Simulation summary

Formula; Space group; System; Functional; Remark; Net magnetic moment [μB/atom]
MgCoCrO4; Pnma; -; PBE+U; -; 0.43
Fe4Co3Pt; Cmmm; -; PBEsol; -; 2.02
hexagonal NiRu2Co; No. 187; -; PBEsol; -; 0.20
orthorhombic Mn3FePd3Ni; No. 44; +3% uniaxial strain along [100], other dimensions held; AM05; not the ground state; 2.05
Ru3Co; R-3m; on the lattice of Ru3Rh; PBEsol; doubtful; 0.36
orthorhombic EuLa2Ni3Zn; No. 63; -; PBE+U; -; 1.04
Eu3CdO4; Pm-3m; -; PBEsol+U; -; 2.60
orthorhombic CoRhPt2Cu2; No. 25; on the lattice of CoRhNi2Cu2; PBE; -; 0.41
Pd3Mn; Pm-3m; on the lattice of Ni3Mn; r2SCAN; -; 1.12
Cu4VO4; P-1; -; PBE+U; -; 0.11
tetragonal HfZrV2O8; No. 89; -; PBEsol; -; 0.17
cubic Ba2ZrMoO6; No. 225; -3.6% uniaxial strain along [111], other dimensions held; PBEsol; -; 0.05